Computed values

Formula  Symmetry  Case  Method  Remark  Result
Ni16Nb6Ge3As4  R-3m  -  r2SCAN meta-GGA  with most of the surface rearranged  weighted surface energy of the Wulff shape 1.84 J/m²; relative area of the most exposed facet family in the Wulff construction 38 %; equilibrium crystal shape (ECS) flatness 1.01; Wulff shape elongation 1; Wulff shape sphericity Ψ 0.96; nanoparticle formation energy (size 5 nm) -0.187 eV per atom
Mn4Cs2Se5  I4/m  -  r2SCAN+rVV10  -  weighted surface energy of the Wulff shape 0.45 J/m²; relative area of the most exposed facet family in the Wulff construction 24 %; equilibrium crystal shape (ECS) flatness 1.45; Wulff shape elongation 1; Wulff shape sphericity Ψ 0.92; nanoparticle formation energy (size 5 nm) -1.052 eV per atom
In12IrLa4  Im-3m  face: (1 0 0)  r2SCAN meta-GGA  -  weighted surface energy of the Wulff shape 0.93 J/m²; equilibrium crystal shape (ECS) flatness 1; Wulff shape elongation 1; Wulff shape sphericity Ψ 0.97; nanoparticle formation energy (size 5 nm) -0.420 eV per atom; {100} Wulff area fraction 24 %
Dion–Jacobson Ta3Ba2CsO10  -  -  r2SCAN meta-GGA  -  weighted surface energy of the Wulff shape 0.52 J/m²; relative area of the most exposed facet family in the Wulff construction 64 %; equilibrium crystal shape (ECS) flatness 3.46; Wulff shape elongation 1; Wulff shape sphericity Ψ 0.71; nanoparticle formation energy (size 5 nm) -3.085 eV per atom
CuLiCs2TeSe  P4/nmm  -  r2SCAN+rVV10  -  weighted surface energy of the Wulff shape 0.26 J/m²; relative area of the most exposed facet family in the Wulff construction 40 %; equilibrium crystal shape (ECS) flatness 1.69; Wulff shape elongation 1; Wulff shape sphericity Ψ 0.88; nanoparticle formation energy (size 5 nm) -0.940 eV per atom
Ru8Ba7O32  P-4  -  r2SCAN meta-GGA  -  weighted surface energy of the Wulff shape 0.36 J/m²; relative area of the most exposed facet family in the Wulff construction 38 %; equilibrium crystal shape (ECS) flatness 1.69; Wulff shape elongation 1; Wulff shape sphericity Ψ 0.88; nanoparticle formation energy (size 5 nm) -1.630 eV per atom
TiZrC2  R-3m  -  r2SCAN meta-GGA  -  weighted surface energy of the Wulff shape 1.67 J/m²; equilibrium crystal shape (ECS) flatness 1.01; Wulff shape elongation 1; Wulff shape sphericity Ψ 0.81; nanoparticle formation energy (size 5 nm) -0.747 eV per atom
Sc2Ba3O5F2  I4/mmm  -  r2SCAN meta-GGA  -  weighted surface energy of the Wulff shape 0.57 J/m²; relative area of the most exposed facet family in the Wulff construction 58 %; equilibrium crystal shape (ECS) flatness 2.8; Wulff shape elongation 1; Wulff shape sphericity Ψ 0.75; nanoparticle formation energy (size 5 nm) -3.567 eV per atom
Zn2Hf3C2  R-3m  -  r2SCAN meta-GGA  -  weighted surface energy of the Wulff shape 1.54 J/m²; relative area of the most exposed facet family in the Wulff construction 42 %; equilibrium crystal shape (ECS) flatness 1.29; Wulff shape elongation 1; Wulff shape sphericity Ψ 0.86; nanoparticle formation energy (size 5 nm) -0.479 eV per atom
Mo4Na3O12  R-3  -  r2SCAN+U  -  weighted surface energy of the Wulff shape 0.38 J/m²; relative area of the most exposed facet family in the Wulff construction 76 %; equilibrium crystal shape (ECS) flatness 1; Wulff shape elongation 2.58; Wulff shape sphericity Ψ 0.82; nanoparticle formation energy (size 5 nm) -2.002 eV per atom
K5As4  P1  -  r2SCAN+rVV10  with most of the surface rearranged  weighted surface energy of the Wulff shape 0.24 J/m²; relative area of the most exposed facet family in the Wulff construction 40 %; equilibrium crystal shape (ECS) flatness 1.57; Wulff shape elongation 1.43; Wulff shape sphericity Ψ 0.85; nanoparticle formation energy (size 5 nm) -0.422 eV per atom
Zn3PtYSr2K  P3m1  -  r2SCAN+rVV10  -  weighted surface energy of the Wulff shape 0.45 J/m²; relative area of the most exposed facet family in the Wulff construction 59 %; equilibrium crystal shape (ECS) flatness 3; Wulff shape elongation 1; Wulff shape sphericity Ψ 0.76; nanoparticle formation energy (size 5 nm) -0.301 eV per atom
LiNa4F5  I4/m  face: (0 0 1)  r2SCAN+rVV10  -  weighted surface energy of the Wulff shape 0.43 J/m²; relative area of the most exposed facet family in the Wulff construction 66 %; equilibrium crystal shape (ECS) flatness 1.01; Wulff shape elongation 1; Wulff shape sphericity Ψ 0.81; nanoparticle formation energy (size 5 nm) -2.950 eV per atom
Hf9Hg5C8  P-3m1  -  r2SCAN meta-GGA  -  weighted surface energy of the Wulff shape 0.94 J/m²; relative area of the most exposed facet family in the Wulff construction 70 %; equilibrium crystal shape (ECS) flatness 4.39; Wulff shape elongation 1
KNi3SbO6  C2/m  -  r2SCAN+U  -  weighted surface energy of the Wulff shape 0.76 J/m²; relative area of the most exposed facet family in the Wulff construction 37 %; equilibrium crystal shape (ECS) flatness 1.58; Wulff shape elongation 1.26; Wulff shape sphericity Ψ 0.85; nanoparticle formation energy (size 5 nm) -1.403 eV per atom
CeLi6K2O6  R-3  -  r2SCAN meta-GGA  -  weighted surface energy of the Wulff shape 0.59 J/m²; relative area of the most exposed facet family in the Wulff construction 63 %; equilibrium crystal shape (ECS) flatness 1; Wulff shape elongation 1.31; nanoparticle formation energy (size 5 nm) -2.100 eV per atom
KSrSc2Zn8  P6/mmm  -  r2SCAN+rVV10  -  weighted surface energy of the Wulff shape 0.90 J/m²; relative area of the most exposed facet family in the Wulff construction 44 %; equilibrium crystal shape (ECS) flatness 2.09; Wulff shape elongation 1; Wulff shape sphericity Ψ 0.86; nanoparticle formation energy (size 5 nm) -0.094 eV per atom
Si4O7Te  P-62c  -  r2SCAN meta-GGA  with most of the surface rearranged  weighted surface energy of the Wulff shape 0.82 J/m²; equilibrium crystal shape (ECS) flatness 1; Wulff shape elongation 1.7; nanoparticle formation energy (size 5 nm) -2.451 eV per atom
SnIn2Ti7B6N2  P3m1  -  r2SCAN meta-GGA  -  weighted surface energy of the Wulff shape 1.13 J/m²; relative area of the most exposed facet family in the Wulff construction 64 %; equilibrium crystal shape (ECS) flatness 3.68; Wulff shape elongation 1; Wulff shape sphericity Ψ 0.70; nanoparticle formation energy (size 5 nm) -0.913 eV per atom
In4LaBa2B4N4  P-6m2  -  DFT (PBEsol)  -  weighted surface energy of the Wulff shape 0.27 J/m²; relative area of the most exposed facet family in the Wulff construction 83 %; equilibrium crystal shape (ECS) flatness 9.53; Wulff shape elongation 1; Wulff shape sphericity Ψ 0.46
Tc5Ge3  I4/mcm  -  r2SCAN meta-GGA  -  weighted surface energy of the Wulff shape 1.43 J/m²; relative area of the most exposed facet family in the Wulff construction 37 %; equilibrium crystal shape (ECS) flatness 1.02; Wulff shape elongation 1; Wulff shape sphericity Ψ 0.95; nanoparticle formation energy (size 5 nm) 0.127 eV per atom
Ta14O17  I4/mmm  -  r2SCAN meta-GGA  -  weighted surface energy of the Wulff shape 0.84 J/m²; relative area of the most exposed facet family in the Wulff construction 65 %; equilibrium crystal shape (ECS) flatness 3.59; Wulff shape elongation 1; Wulff shape sphericity Ψ 0.69; nanoparticle formation energy (size 5 nm) -2.188 eV per atom
Ti2SbTe2  P6_3/mmc  -  r2SCAN+rVV10  -  weighted surface energy of the Wulff shape 0.45 J/m²; relative area of the most exposed facet family in the Wulff construction 58 %; equilibrium crystal shape (ECS) flatness 3.18; Wulff shape elongation 1; Wulff shape sphericity Ψ 0.75; nanoparticle formation energy (size 5 nm) -0.608 eV per atom
Ga2RbGe  I4/mmm  -  r2SCAN+rVV10  -  weighted surface energy of the Wulff shape 0.43 J/m²; relative area of the most exposed facet family in the Wulff construction 39 %; equilibrium crystal shape (ECS) flatness 1.24; Wulff shape elongation 1; Wulff shape sphericity Ψ 0.94; nanoparticle formation energy (size 5 nm) 0.024 eV per atom
HfO2  Pbca  -  r2SCAN meta-GGA  -  weighted surface energy of the Wulff shape 1.49 J/m²; equilibrium crystal shape (ECS) flatness 1.02; Wulff shape elongation 1.14; Wulff shape sphericity Ψ 0.92; nanoparticle formation energy (size 5 nm) -3.657 eV per atom
CdHg4Te5  P2_1  -  r2SCAN+rVV10  -  weighted surface energy of the Wulff shape 0.14 J/m²; relative area of the most exposed facet family in the Wulff construction 52 %; equilibrium crystal shape (ECS) flatness 1.95
NaNi2Al2Ge2SbO12  P-1  -  r2SCAN+U  -  weighted surface energy of the Wulff shape 0.61 J/m²; relative area of the most exposed facet family in the Wulff construction 69 %; equilibrium crystal shape (ECS) flatness 4.34; Wulff shape elongation 1.16; Wulff shape sphericity Ψ 0.62; nanoparticle formation energy (size 5 nm) -2.047 eV per atom
marcasite-type FeSe2  Pnnm  -  r2SCAN+rVV10  -  weighted surface energy of the Wulff shape 1.18 J/m²; relative area of the most exposed facet family in the Wulff construction 51 %; equilibrium crystal shape (ECS) flatness 1.08; Wulff shape elongation 1.1; Wulff shape sphericity Ψ 0.90; nanoparticle formation energy (size 5 nm) -0.181 eV per atom
chalcopyrite AlCuSe2  I-42d  -  r2SCAN+rVV10  -  weighted surface energy of the Wulff shape 0.64 J/m²; relative area of the most exposed facet family in the Wulff construction 39 %; equilibrium crystal shape (ECS) flatness 1; Wulff shape elongation 1.23; Wulff shape sphericity Ψ 0.92; nanoparticle formation energy (size 5 nm) -0.627 eV per atom
Ga4Co14Fe12Rb  P4/mmm  -  r2SCAN meta-GGA  -  weighted surface energy of the Wulff shape 0.67 J/m²; relative area of the most exposed facet family in the Wulff construction 77 %; equilibrium crystal shape (ECS) flatness 6.23; Wulff shape elongation 1; Wulff shape sphericity Ψ 0.55; nanoparticle formation energy (size 5 nm) -0.046 eV per atom
NaSr2Nb3Ru8Sn5  P4/mmm  -  r2SCAN+rVV10  -  weighted surface energy of the Wulff shape 0.76 J/m²; relative area of the most exposed facet family in the Wulff construction 69 %; equilibrium crystal shape (ECS) flatness 4.49; Wulff shape elongation 1; Wulff shape sphericity Ψ 0.64; nanoparticle formation energy (size 5 nm) -0.209 eV per atom
Bi3SbS6  Pmc2_1  -  r2SCAN+D4  -  weighted surface energy of the Wulff shape 0.35 J/m²